Simulation summary

PET-OMat-S (machine-learned potential) run on Li2Ag in P6/mmm finished: G_Hill = 13.38 GPa, polycrystalline Young's modulus (Hill) = 35.42 GPa, C11 = 49.29 GPa, C12 = 23.86 GPa, C13 = 18.09 GPa, C33 = 88.62 GPa
PET-OMat-S (machine-learned potential) run on Mn2NiAuAs2 in R3m finished: G_Hill = 20.49 GPa, polycrystalline Young's modulus (Hill) = 57.34 GPa, C11 = 122.8 GPa, C12 = 73.86 GPa, C13 = 82.68 GPa, C33 = 131.8 GPa
MACE-MPA-0 (machine-learned potential) run on NaBiZr2O6 (sodium bismuth zirconium oxide) in R3, No. 146 finished: G_Hill = 56.65 GPa, polycrystalline Young's modulus (Hill) = 145.2 GPa, C11 = 206.4 GPa, C12 = 88.64 GPa, C13 = 61.36 GPa, C33 = 170.2 GPa
PET-MAD-S 1.6 (machine-learned potential) run on hexagonal tungsten mononitride in P-6m2, No. 187 finished: G_Hill = 133.8 GPa, polycrystalline Young's modulus (Hill) = 356.2 GPa, C11 = 556.0 GPa, C12 = 207.9 GPa, C13 = 251.5 GPa, C33 = 633.6 GPa; vs expt.: WN (phase not stated): Young's modulus = 390 GPa (single crystal)
DFT (LDA) run on rocksalt indium nitride finished: G_Hill = 108.3 GPa, polycrystalline Young's modulus (Hill) = 271.8 GPa, C11 = 302.2 GPa, C12 = 125.8 GPa, C44 = 124.3 GPa
SevenNet-0 (machine-learned potential) run on Ti2N2O in Cmc21, No. 36 finished: G_Hill = 24.03 GPa, polycrystalline Young's modulus (Hill) = 60.76 GPa, Poisson's ratio (Voigt–Reuss–Hill average) = 0.264, longitudinal sound speed in the polycrystalline material = 5.162 km s⁻¹, transverse acoustic velocity vT in polycrystalline form = 2.921 km s⁻¹, Debye temperature from elastic constants = 380.1 K
DFT (PBE) run on wurtzite gallium antimonide finished: G_Hill = 27.96 GPa, polycrystalline Young's modulus (Hill) = 69.46 GPa, C11 = 85.15 GPa, C12 = 28.23 GPa, C13 = 19.40 GPa, C33 = 99.49 GPa; vs expt.: GaSb (cubic, F-43m): Young's modulus = 76 GPa (298 K); GaSb (zincblende, F-43m): shear modulus = 35.4 GPa (isotropic polycrystal average)
DFT (PBEsol) run on Hg3Cd3S5Se in P3m1, No. 156 finished: G_Hill = 15.87 GPa, polycrystalline Young's modulus (Hill) = 43.68 GPa, C11 = 81.61 GPa, C12 = 51.47 GPa, C13 = 42.80 GPa, C33 = 91.68 GPa